Calculated properties

When adsorbed CH3OH on Mo(321) with preadsorbed F at 10.8 atoms/nm² (supercell area of 1.11 nm²) is calculated with rev-vdW-DF2, the shortest bond from adsorbate O to surface Mo is 2.30 Å, the longest C-H bond length within the adsorbate is 1.10 Å, the C-O bond length within the adsorbate is 1.47 Å and the O-H bond length within the adsorbate is 1.01 Å.
We ran RPBE at r²SCAN's lattice on O on P's site next to O on P's site in zinc-blende GaP (F-43m) (charge -2, C1 symmetry, local vibrational mode: the 2nd highest of 5, shared by the defect's O and O) (remark: the cell may be too small) and found that its harmonic wavenumber (64-site cell, one k-point) is 489 cm-1.
When a Zn atom (neighbours O at 1.85, 1.86 and 1.89 Å; nearest metal Ga at 2.99 Å; 2.54 Å from the defect) at an O vacancy (charge +2; the missing O was bonded to 2 In, 1 Ga and 1 Zn; nearest metals In at 2.3 Å, In at 2.5 Å, Ga at 2.5 Å, Zn at 2.5 Å and In at 3.3 Å) in amorphous indium gallium zinc oxide with an atomic ratio of In:Ga:Zn = 1:2:1 is calculated with r²SCAN ΔSCF (remark: not checked against measurements; a learned potential made the glass; without the cell's charged background, about 0.2 eV higher per unit of positive charge), the core-level Zn 2p binding-energy shift (relative to its element's mean in the defect-free film) is 0.83 eV.
We ran harmonic transition-state theory on r²SCAN+rVV10//rev-vdW-DF2 on the elementary step TiCl2* + H* → TiCl* + HCl* on Si/Ti-terminated Ti5Si3(0001) (remark: the same calculation in rev-vdW-DF2 missed its lab check on barriers; run without spin, with rev-vdW-DF2's change with spin added; the program warned about an electronic state; the path's real top is probably higher; probably too high; only an estimate, as no saddle converged) and found that its log10 of the forward rate constant in s⁻¹ (200 °C, per site at unit coverages) is -26.4, its log10 of the forward rate constant in s⁻¹ (300 °C, per site at unit coverages) is -19.1, its log10 of the forward rate constant in s⁻¹ (400 °C, per site at unit coverages) is -13.9 and its log10 of the backward rate constant in s⁻¹ (300 °C, per site at unit coverages) is 9.4.
We ran rev-vdW-DF2 on the band of the bend of OH bonded to two Al (the 3rd highest in wavenumber of 3 such; 2 modes per cell) at the reacting site after the step O-H* + SiPh(OMe)3 → O-SiPh(OMe)2* + MeOH on hydroxylated α-Al2O3(0001) surface with 15.3 bridging OH groups per nm² (1.4 nm² surface cell) (remark: such values missed their lab check in r2SCAN+rVV10; the product may have lower forms) and found that its harmonic wavenumber (intensity-weighted mean) is 843 cm-1.
When the band of the rock of CH3 bonded to Si (mixed with the antisymmetric Si-C stretch of CH3 bonded to Si; the 2nd highest in wavenumber of 3 such; 2 modes per cell) at the reacting site after the step SiMe3(NMe2) → SiMe3* + NMe2* on Ru(0001), with a quarter layer of O in hcp hollows (2×2) (1.0 nm² cell) is calculated with r²SCAN+rVV10 (remark: such values missed their lab check in r2SCAN+rVV10; the product may have lower forms), the harmonic wavenumber (intensity-weighted mean) is 756 cm-1 and the harmonic wavenumber with D in place of H is 619 cm-1.
We ran G0W0@ωB97X-D3(BJ)//ωB97X-D3(BJ) on gaseous Mo(iPrCp)2H (name: hydridobis(isopropylcyclopentadienyl)molybdenum) (remark: not checked against measurements) and found that its binding energy of occupied level 25 (counted from the highest, with levels of like energy grouped) is 22.2 eV, its binding energy of occupied level 26 (counted from the highest, with levels of like energy grouped) is 25.0 eV and its binding energy of occupied level 27 (counted from the highest, with levels of like energy grouped) is 26.7 eV.
When a Li–Mg defect pair (Li(Al)–Mg(Al)) in wurtzite AlN (#186) (lowest-energy configuration for each charge state) is calculated with DD-r²SCAN (remark: the spin is unsure; not checked against measurements), the lowest principal value of the elastic dipole (positive if it expands the crystal) (charge 0) is 8.9 eV, the middle principal value of the elastic dipole (positive if it expands the crystal) (charge 0) is 15.0 eV and the highest principal value of the elastic dipole (positive if it expands the crystal) (charge 0) is 15.5 eV.
When a Si–vacancy defect pair (Si(Al)–V(As)) in zinc-blende AlAs (#216) (lowest-energy configuration for each charge state) is calculated with HSE06 (remark: it may have changed its form; not checked against measurements), the transition level above the valence band top at -2% biaxial strain in the (001) plane in the most favourable orientation (0/-1) is 1.698 eV and the transition level above the valence band top at -1% strain under uniaxial stress along [110] in the most favourable orientation (0/-1) is 1.538 eV.
We ran ωB97M-V//ωB97X-D3(BJ) on the gas-phase dissociative ionization e⁻ + V(O)Et3 → VEt3 + O⁺ + 2 e⁻ (remark: not checked against measurements) and found that its thermochemical threshold energy at 0 K is 20.00 eV.
When the band of the O-H stretch of OH bonded to Si (one mode per cell) at the reacting site after the step O-HfCl3* + H2 → O-HfHCl2* + HCl (earlier: HfCl4 binds at O-H and loses Cl as HCl) on hydroxylated α-cristobalite SiO2(101) (single silanols, 4.9 OH/nm²) (1.6 nm² surface cell) is calculated with PBEsol (remark: the product may have lower forms), the mean length of the stretching bonds is 0.990 Å.
When an O atom (bonded to 1 Ga and 2 Zn; 3.05 Å from the defect) at interstitial H (charge +1; as a hydroxyl; nearest metals Zn at 2.4 Å, Zn at 2.4 Å, Zn at 2.5 Å, Ga at 2.6 Å and Zn at 2.6 Å) in amorphous indium gallium zinc oxide with an atomic ratio of In:Ga:Zn = 1:3:6 is calculated with LAK on r²SCAN geometries (remark: such values missed their lab check; a learned potential made the glass), the quadrupole coupling C_Q of ¹⁷O is 5.32 MHz.
When the vapor-phase ligand metathesis of Ga(C2H5)3 with SiCl(CH3)3 giving Ga(C2H5)2Cl and Si(CH2CH3)(CH3)3 is calculated with ωB97M-V//ωB97X-D3(BJ), the Eckart tunneling factor at the highest transition state (100 °C) is 1, the Eckart tunneling factor at the highest transition state (200 °C) is 1, the Eckart tunneling factor at the highest transition state (300 °C) is 1 and the Eckart tunneling factor at the highest transition state (400 °C) is 1.
When the gas-phase abstraction Rh(Me-amd)(CO)2 + F → Rh(CH3NC(CH2)NCH3)(CO)2 + HF (Me-amd: N,N'-dimethylacetamidinate) is calculated with r²SCAN-D4 on a saddle from the learned potential OrbMol-v2 (remark: not checked against measurements; DFT didn't confirm this saddle), the transition-state electronic energy relative to the separated reactants (doublet path) is -140.4 kJ/mol.
When C_i near the a-Al2O3/a-InGaZn4O7 interface (0.1 Å into the amorphous Al2O3 from interface 2, bonded to 2 O + 1 Zn at charge +3, bonded to 1 Ga + 1 O + 1 Zn at charge 0) is calculated with HSE06 (remark: one site in one model; the glass itself may hold the carrier; includes a wider rearrangement of the stack; the defect moves or rebonds away from this site; this method missed its lab check), the transition level above valence band of amorphous InGaZn4O7 (+3/+2) is 0.56 eV, the transition level below conduction band of amorphous InGaZn4O7 (+3/+2) is 1.92 eV, the transition level above valence band of amorphous Al2O3 (+3/+2) is 0.65 eV and the transition level below conduction band of amorphous Al2O3 (+3/+2) is 4.78 eV.
When Ni(CH2CHCH2)2* → Ni(CH2CHCH2)(CH2CCH2)* + H* on Ni-precovered, Si-terminated NiSi2(111) (15.6 Ni/nm²) (supercell area of 1.15 nm²) is calculated with harmonic transition-state theory on RPBE//rev-vdW-DF2 (remark: may be too fast, as any rise to the separated fragments isn't counted), the log10 of the reaction probability per collision from the gas (300 °C) is -6.8.
When SiH2(NHtBu)2 adsorbed on fluorinated rutile SnO2(110), with 4.7 terminal F and 4.7 bridging F per nm² (coverage 0.58 × 10¹⁴ cm⁻², molecular state) is calculated with r²SCAN+rVV10 (remark: not checked against measurements; the gap nearly closes, so it's sensitive to the cell and method; depends on the slab's thickness; at best metastable, as a reacted form is lower in r2SCAN+rVV10), the adsorption energy (negative if bound) is -1.40 eV.
We ran r²SCAN molecular dynamics on one impact of a neutral 25 eV Kr atom on bare Cu(111) (incident along the normal, aimed at a point 0.1 Å from the highest Cu atom, on a line that passes 0.10 Å from Cu at the top and 1.36 Å from Cu 2.1 Å below the top, slab at 0 K, depths below the host's highest atom, negative above it) (remark: one trajectory, not a mean) and found that its gain in potential energy (at 584.5 fs) is 6.06 eV.
We ran r²SCAN on a Br interstitial in AuAl2 (#225) (lowest-energy site, Br coordinated by 4 Al and 1 Au, host Au pushed off lattice sites) and found that its vibrational energy ħω of Br in the fixed host (lowest of three modes) is 12 meV, its vibrational energy ħω of Br in the fixed host (middle of three modes) is 12 meV and its vibrational energy ħω of Br in the fixed host (highest of three modes) is 17 meV.
When an O vacancy near the interface of amorphous ZrO2 on amorphous Al2O3 (0.1 Å into the amorphous Al2O3 from interface 1, at a site bonded to 2 Al + 1 Zr) is calculated with HSE06 (remark: one site in one model; includes a wider rearrangement of the stack; not converged with the cell's size; a lower structure may be missing; this method missed its lab check), the transition level above valence band of amorphous ZrO2 (+2/0) is 4.10 eV, the transition level below conduction band of amorphous ZrO2 (+2/0) is 0.96 eV, the transition level above valence band of amorphous Al2O3 (+2/0) is 4.15 eV and the transition level below conduction band of amorphous Al2O3 (+2/0) is 1.29 eV.
When a S–O defect pair (S(O)–O(i)) in monoclinic Ga2O3 (lowest-energy configuration for each charge state) is calculated with HSE06 (remark: the pair may not be bound; its two charges lie on unlike sites or axes; not checked against measurements), the transition level above valence band (0/-2) is 4.08 eV, the pressure coefficient of the transition level's height above the valence band (0/-2) is 36 meV/GPa and the pressure coefficient of the transition level's depth below the conduction band (0/-2) is 10 meV/GPa.
We ran r²SCAN on a Zn atom (bonded to 4 O; to 5 O without the defect; 2.71 Å from the defect) at interstitial H (charge +1; as a hydroxyl; nearest metals Ga at 2.3 Å, Zn at 2.4 Å, Ga at 2.4 Å, Ga at 2.6 Å and Zn at 2.7 Å) in amorphous ternary oxide containing gallium and zinc in a mole ratio of 1 to 2 (remark: not checked against measurements; a learned potential made the glass; without the cell's charged background, about 0.2 eV higher per unit of positive charge; with the core hole its sign may differ) and found that its initial-state Zn 1s binding-energy shift (relative to its element's mean in the defect-free film) is -0.09 eV and its initial-state Zn 1s binding-energy shift (relative to the same atom without the defect) is 0.39 eV.
When a zero-bias (short-circuit) wurtzite GaN(0001) capacitor with two NbO2-terminated SrNbO3(001) contacts (8 cation planes (monodomain), cubic-perovskite SrNbO3 electrodes strained to the film) is calculated with r²SCAN+rVV10 (remark: this method missed its lab check; an interface reacted; sensitive to the k-mesh; includes any change in the interface's bonding), the change in the electron barrier on polarization switching (pointing away from the electrode minus toward it) is -0.19 eV and the effective screening length is -0.006 Å.
When a Zn atom (bonded to 4 O; to 5 O without the defect; 2.45 Å from the defect) at an O vacancy holding two H (charge +2; as one H on metal and a hydroxyl; the missing O was bonded to 3 In and 1 Zn; nearest metals In at 2.1 Å, In at 2.1 Å, Zn at 2.5 Å, In at 2.6 Å and Zn at 3.2 Å) in amorphous indium gallium zinc oxide with an atomic ratio of In:Ga:Zn = 2:1:3 is calculated with r²SCAN (remark: such values missed their lab check; a learned potential made the glass), the quadrupole coupling C_Q of ⁶⁷Zn is 19.0 MHz and the field-gradient asymmetry η is 0.25.
We ran r²SCAN molecular dynamics on one impact of a neutral 50 eV Ar atom on slab of Si0.5Ge0.5(100)-(2×1) with one Cl at each end of every surface dimer (incident at 55° from the normal, on a line that passes 1.64 Å from Cl 2.0 Å above the top and 1.44 Å from Cl 1.9 Å above the top, slab at 0 K, at the moment of the greatest force on the projectile) (remark: one trajectory, not a mean) and found that its force on the projectile is 27.2 eV/Å, its distance from the projectile to the nearest Cl atom is 1.70 Å, its depth of the projectile (below the host's highest atom, negative above it) is -2.76 Å and its kinetic energy of the projectile is 31.45 eV.
We ran ωB97X-D3(BJ) on gaseous MoO2H(iPr-amd)⁺ (doublet, rearranged, cation of: (N,N'-diisopropylacetamidinato)hydridodioxomolybdenum) and found that its shortest Mo-O distance is 1.646 Å, its shortest Mo-H distance is 2.634 Å and its shortest Mo-N distance is 2.005 Å.
When an ordered monolayer of the phosphonic acid C10H6F17O3P (R-PO(OH)2 → RPO3H* + ½ H2, R = 1H,1H,2H,2H-perfluorodecyl) on bare (0001)-oriented cobalt surface (2.72 molecules per square nanometre, with 1 in the computational cell) is calculated with rev-vdW-DF2, the number of gauche bonds in the tails is 0 per cell, the mean number of bonds to the surface is 3 per molecule and the mean bond length from the molecule's O to the surface's Co is 2.12 Å.
We ran HSE06 on r²SCAN geometries on a Ga atom (bonded to 4 O at 1.79 to 1.87 Å) in amorphous ternary oxide containing indium and gallium in a mole ratio of 1 to 5 (pristine structure from quench run 8) (remark: such values missed their lab check; a learned potential made the glass) and found that its quadrupole coupling C_Q of ⁷¹Ga is -28.4 MHz.
We ran RPBE on r²SCAN geometries on Si migration by the vacancy mechanism in Mo3Al (Pm-3n) (starting from Si on Mo's site and a vacancy of Mo, whose lowest pair has Si moved to Al's site) (remark: not checked against measurements; an upper bound; activation energies built on it missed their lab check) and found that its migration barrier (in all three dimensions) is 2.68 eV and its top of the highest hop in which the guest moves (above the lowest guest-vacancy pair) is 2.00 eV.
We ran PBE0-D3(BJ)/SMD//B3LYP-D4 on HF-induced Si–Si bond scission in the silicon model cluster Si(OH)3–SiH(SiH3)2 in the aqueous phase (with 3 extra explicit water molecules and 1 M etchant, via an associative route) (remark: this method missed its lab check; the change with temperature is unreliable) and found that its log10 of the Eyring rate per bond in s⁻¹ (80 °C, 1 mol/L of etchant) is 2.3.
We ran binary-encounter-Bethe (BEB) theory on G0W0 levels//ωB97X-D3(BJ) on gaseous ZnCl2(thf) (name: dichloro(tetrahydrofuran)zinc) (remark: not checked against measurements) and found that its total electron-impact ionization cross section at 12 eV is 0.434 Å², its total electron-impact ionization cross section at 15 eV is 2.71 Å², its total electron-impact ionization cross section at 20 eV is 7.11 Å², its total electron-impact ionization cross section at 30 eV is 13.8 Å², its total electron-impact ionization cross section at 50 eV is 19.6 Å² and its total electron-impact ionization cross section at 70 eV is 21.1 Å².
We ran transition-state theory on HSE06-D3(BJ)//r²SCAN+rVV10 with a CCSD(T) cluster correction on the etch step (*N)3SiF + HF(g) + H2O(g) → (*N)2SiF2 + *NH + H2O(g) (HF breaking the Si-N back bond, with H2O as the proton's relay) on a-Si3N4 surface model with 4.3 NH2 sites and 4.3 NH sites per nm² (reacting Si: initial d(Si-F) = 1.61 Å, d(Si-N) = 1.74, 1.74, 1.75 Å, 1.74 Å bond broken, 1.16 nm² supercell) (remark: r2SCAN+rVV10 missed its lab check on barriers; a higher saddle may lie on the way; a lower path may exist; its edge-sharing tetrahedra may be unusually reactive; one patch of a glass that a learned potential made; one site of one small amorphous model; the surface is metastable, as it has a lower form) and found that its log10 of the rate constant of crossing the barrier in s⁻¹ (from the adsorbed state, 25 °C) is -26.7, its log10 of the rate constant of crossing the barrier in s⁻¹ (from the adsorbed state, 250 °C) is -9.3 and its log10 of the rate constant of crossing the barrier in s⁻¹ (from the adsorbed state, 600 °C) is 0.0.